DFT results

Fe5PtPdNi intermetallic (Amm2); PBEsol+DMFT; largest persistent d-electron local moment in the paramagnet: 2.244 μ_B; largest instantaneous d-shell moment m_inst: 2.606 μ_B
Y2Ru2O7 pyrochlore, under uniaxial strain of -0.5% in the [001] direction; PBEsol+DMFT; largest persistent d-electron local moment in the paramagnet: 1.666 μ_B; largest instantaneous d-shell moment m_inst: 2.071 μ_B
AgTlMnTe2 (F222), at 1.5 GPa; PBEsol+DMFT; largest persistent d-electron local moment in the paramagnet: 4.765 μ_B; largest instantaneous d-shell moment m_inst: 4.791 μ_B
PdCuAsO (P4/nmm), under biaxial strain of +0.75% in the (001) plane; PBEsol+DMFT; largest persistent d-electron local moment in the paramagnet: 0.390 μ_B; largest instantaneous d-shell moment m_inst: 0.859 μ_B; effective mass enhancement: 1.805
La3Ni2S6 (lanthanum nickel sulfide) (I4/mmm), under biaxial strain of +2.4% in the (001) plane; PBEsol+DMFT; largest persistent d-electron local moment in the paramagnet: 0.578 μ_B; largest instantaneous d-shell moment m_inst: 1.080 μ_B; effective mass enhancement: 3.248
NbRhAu (I4mm); PBEsol+DMFT; largest persistent d-electron local moment in the paramagnet: 0.095 μ_B; largest instantaneous d-shell moment m_inst: 1.720 μ_B; effective mass enhancement: 1.125
Ti6Co5Ir (Immm), -1% uniaxial strain along [010]; PBEsol+DMFT; largest persistent d-electron local moment in the paramagnet: 0.514 μ_B; largest instantaneous d-shell moment m_inst: 1.617 μ_B; effective mass enhancement: 1.654
Fe5Ge (iron germanide) (Cmmm); PBEsol+DMFT; largest persistent d-electron local moment in the paramagnet: 2.239 μ_B; largest instantaneous d-shell moment m_inst: 2.565 μ_B
MnFe3Co2Ni2 (Amm2), at 15 GPa; PBEsol+DMFT; largest persistent d-electron local moment in the paramagnet: 1.435 μ_B; largest instantaneous d-shell moment m_inst: 2.338 μ_B; effective mass enhancement: 2.609
Mn3Si (manganese silicide) (Pm-3n); PBEsol+DMFT; largest persistent d-electron local moment in the paramagnet: 0.805 μ_B; largest instantaneous d-shell moment m_inst: 2.102 μ_B; effective mass enhancement: 1.930
TiSHCl (R3m), under biaxial strain of +0.8% in the (0001) plane; PBEsol+DMFT; largest persistent d-electron local moment in the paramagnet: 0.019 μ_B; largest instantaneous d-shell moment m_inst: 1.488 μ_B
AgMn2GaSe4 (silver manganese gallium selenide) (I-42m); PBEsol+DMFT (remark: not the ground state); largest persistent d-electron local moment in the paramagnet: 4.805 μ_B; largest instantaneous d-shell moment m_inst: 4.826 μ_B
FeCo2Ru5 intermetallic (Cmmm), lattice fixed to that of FeCo2Ni5; PBEsol+DMFT; largest persistent d-electron local moment in the paramagnet: 0.445 μ_B; largest instantaneous d-shell moment m_inst: 1.845 μ_B; effective mass enhancement: 1.315
MnFe4Pt3 intermetallic (Pm); PBEsol+DMFT; largest persistent d-electron local moment in the paramagnet: 2.436 μ_B; largest instantaneous d-shell moment m_inst: 3.001 μ_B
Mn3Pd4In intermetallic (I4/mmm); PBEsol+DMFT (remark: not the ground state); largest persistent d-electron local moment in the paramagnet: 3.951 μ_B; largest instantaneous d-shell moment m_inst: 4.035 μ_B
Ti3S (titanium sulfide) (P6322), lattice fixed to that of Zr3S; PBEsol+DMFT; largest persistent d-electron local moment in the paramagnet: 0.247 μ_B; largest instantaneous d-shell moment m_inst: 1.722 μ_B; effective mass enhancement: 1.357
HoNiBi (F-43m); PBEsol+DMFT; largest persistent d-electron local moment in the paramagnet: 0.023 μ_B; largest instantaneous d-shell moment m_inst: 0.942 μ_B
Fe7Pt2Ni5 intermetallic (P4/mmm); PBEsol+DMFT; largest persistent d-electron local moment in the paramagnet: 2.336 μ_B; largest instantaneous d-shell moment m_inst: 2.653 μ_B
Ba2MnP2O8 (C2/m), under biaxial strain of -1.6% in the (001) plane; PBEsol+DMFT; largest persistent d-electron local moment in the paramagnet: 4.844 μ_B; largest instantaneous d-shell moment m_inst: 4.859 μ_B
VAg5Zn4 (P4/mmm); PBEsol+DMFT; largest persistent d-electron local moment in the paramagnet: 2.433 μ_B; largest instantaneous d-shell moment m_inst: 2.911 μ_B
CoPt2Pd2 intermetallic (I4/mmm); PBEsol+DMFT; largest persistent d-electron local moment in the paramagnet: 1.374 μ_B; largest instantaneous d-shell moment m_inst: 1.841 μ_B; effective mass enhancement: 2.090
FePt3 (Cmcm), on the lattice of FeIr3; PBEsol+DMFT; largest persistent d-electron local moment in the paramagnet: 2.689 μ_B; largest instantaneous d-shell moment m_inst: 2.882 μ_B
Rh2Al3 intermetallic (P-3m1); PBEsol+DMFT; largest persistent d-electron local moment in the paramagnet: 0.029 μ_B; largest instantaneous d-shell moment m_inst: 1.095 μ_B; effective mass enhancement: 1.044
Cr2RhCu intermetallic (P4/mmm); PBEsol+DMFT; largest persistent d-electron local moment in the paramagnet: 1.076 μ_B; largest instantaneous d-shell moment m_inst: 2.361 μ_B; effective mass enhancement: 1.911